Simulation summary

LDA gives a (010) slab of AlAs₂Ga₂Sb in Cm, #8 (6.3 Å thick) an electron affinity (EA) of 4.87 eV.

PBEsol gives Ca₂CdI₂MgN₂ in Cmm2, #35 (remark: doubtful) a mh* (harmonic average over directions) of 2.015 m_e.

PBEsol+D3 gives a freestanding sheet of In₂SSe in P-3m1, #164 (1-layer-thick film) a computed smallest valence-to-conduction band gap at the same k-point of 1.715 eV.

PET-OMAD-S (machine-learned potential) gives the point defect Br_Se (site 1 of 4) in Mo₃NbS₄Se₄ in P3m1, #156 (1 out of 12) (remark: doubtful: it includes the strain energy of another functional's geometry) a substitution energy of 0.70 eV.

r2SCAN predicts that As₂BaPd₂ in P4/mmm, #123 has a near-Fermi-level density of states (DOS, window half-width ≈ 0.4 eV) of 0.483 states/eV per atom.

PBE predicts that a (10-10) slab of manganese bismuth (MnBi) in P6₃/mmc, #194 (11.2 Å thick) has a near-Fermi-level density of states (DOS, window half-width ≈ 0.2 eV) of 0.514 states/eV per atom, a near-EF spin polarization of -1.31 % and a maximum local spin moment of 3.542 μB.

PBE gives a (100) slab of AsAuClIn in Pmn2₁, #31 (8.1 Å thick) a computed energy band gap of 0.60 eV.

r2SCAN gives Mg3ZnO4 in Cmmm a lattice parameter a of 5.959 Å, a b-axis lattice constant of 8.430 Å, a cell parameter along the c axis of 2.985 Å, a density of 4.481 g/cm3, a ⟨dNN⟩ of 2.096 Å and an average distance from Mg to its 6 nearest neighbors of 2.100 Å.

PBEsol gives Ga substituting for Si in Ge3Si3N8 in R-3m (1 in 6) a substitution energy of 3.76 eV.

PBE predicts that a (010) slab of Ge₂N₂O in Cc, #9 (8.1 Å thick) (remark: doubtful: it includes the strain energy of another functional's geometry) has a surface energy per unit area of 1.39 J/m2.

r²SCAN+rVV10 predicts that the (110) surface of RuGe in Pm-3m (4.2 Å film) (remark: doubtful: it includes the strain energy of another functional's geometry) has a surface energy per unit area of 1.76 J/m2.

LAK gives the point defect V_Li⁰ (site 1 of 5) in Li₄Mg₂SiSn in Cmm2, #35 (32-atom supercell) (remark: doubtful) a net spin magnetization integrated over the cell of 0.197 μB and a maximum local spin moment of 0.021 μB.

PBE predicts that C₆Si₅Ti in P3m1, #156 has a computed width of the largest electronic gap close to EF of 0.889 eV and a computed HOMO-LUMO energy gap ΔEHL of 0.889 eV.

PBE predicts that Al₅W in P6₃22, #182 has a formation energy of -0.16 eV atom⁻¹.

PBEsol gives the point defect V_Si⁰ (14-fold site) in HfSi₄Ti in F222, #22 (36-atom supercell) a near-Fermi-level density of states (DOS, window half-width ≈ 0.4 eV) of 0.415 states/eV per atom.

PBE predicts that the point defect Fᵢ⁰ in AlInO₃ in R3c, #161 (supercell size: 40 atoms, reference: pure elements) has a defect formation enthalpy ΔHf of 2.19 eV.